With r²SCAN, we obtain for Nb6ReRh [Pm-3] an average volume per atom of 17.2 Å3/atom.
Calculations on Li2Mg4Hf9N14 [P-3m1] with r²SCAN+rVV10, from the optical spectrum yield an ω_p,intra of 1.29 eV.
Calculations on KCrTe [No. 129] with r²SCAN+rVV10 yield a calculated density of 4.20 g/cm3, an energy relative to competing phases of 142 meV/atom and an E_coh of 3.01 eV atom⁻¹.
With the learned potential PET-OMat, at its own relaxed structure and not DFT's, we obtain for Li2TbGa [Fm-3m] a MLIP-relaxed volume of 18.10 Å3/atom, a ML-potential energy of formation for structures optimised with the same potential of -0.264 eV atom⁻¹ and an energy relative to competing phases from a machine-learning potential at its own optimized geometries of 50 meV/atom.
Calculations on NaInTe2 [No. 122] with r²SCAN+rVV10 yield a calculated density of 4.39 g/cm3, an energy relative to competing phases of 23 meV/atom and an E_coh of 2.90 eV atom⁻¹.
With r²SCAN, we obtain for CaN4 [No. 127] an average volume per atom of 12.9 Å3/atom.
Calculations on BaTi(AsO4)2 [C2/m] with r²SCAN yield an enthalpy of formation of -2.29 eV atom⁻¹.
Calculations on BaSiN2 [No. 122] with r²SCAN yield a net spin moment of 0.00 μB per atom.
Calculations on ZrMoP [No. 189] with GGA-PBEsol yield an αK_T (PBEsol, 300 K) of 4.10 MPa/K.
Calculations on Mg4As2Se [R-3m] with r²SCAN+rVV10 yield an average volume per atom of 20.9 Å3/atom.
With r²SCAN+D4, we obtain for TeCl [C2/m] (remark: without LO-TO splitting) a maximum zone-center phonon frequency (no LO-TO splitting) of 303 cm-1.
Calculations on AuBe2 [Fd-3m] with r²SCAN yield a calculated density of 10.86 g/cm3, an E_coh of 3.79 eV atom⁻¹ and an electronic DOS g(E_F) of 0.12 per eV per atom.
With LDA, we obtain for Be7NbO9F [No. 3] a net spin moment of 0.00 μB per atom.
With r²SCAN, we obtain for Li2MgF4 [Fd-3m] a calculated density of 2.71 g/cm3, an energy relative to competing phases of 80 meV/atom and an E_coh of 4.57 eV atom⁻¹.
With r²SCAN+rVV10, we obtain for BiNbO2Cl4 [No. 6] (remark: or more) a largest principal value of the conduction-band effective mass tensor of 50 m0 and a largest principal effective mass of holes of 50 m0.
With r²SCAN+rVV10, we obtain for 1T-SiTe2 a width of the photon-energy interval showing hyperbolic behaviour of 0.30 eV, a C*_ab of 8, a L* of 66, a red–green coordinate a* of 8, a b* component in CIE L*a*b* color space of -1 and a minimum principal-axis plasma energy ħω_p,min of 1.67 eV.
Calculations on Li2TaH5 [R-3m] with GGA-PBEsol yield a 300 K nanowire resistivity for a square cross section 8 nm on a side of 63.7 μΩ cm.
With r²SCAN, we obtain for KIrS2 [No. 166] a calculated E_g of 1.51 eV.
With r²SCAN, we obtain for zircon-type YAsO4 [No. 141] an average electron effective mass of 0.50 m0.
Calculations on RhPb2 [No. 139] with r²SCAN yield a calculated density of 11.97 g/cm3, an energy relative to competing phases of 83 meV/atom, an E_coh of 3.73 eV atom⁻¹ and an electronic DOS g(E_F) of 0.51 per eV per atom.
With r²SCAN, we obtain for CaZn2AsP [No. 10] an average volume per atom of 19.9 Å3/atom.
Calculations on MoSe2O7 [No. 5] with r²SCAN+rVV10 yield a calculated minimum direct band gap of 3.12 eV.
With r²SCAN+U, we obtain for Fe2OF3 [Amm2] a calculated density of 4.40 g/cm3 and an energy relative to competing phases of 29 meV/atom.
With HSE, we obtain for CsAgBrCl [No. 129] a calculated minimum direct band gap of 3.86 eV.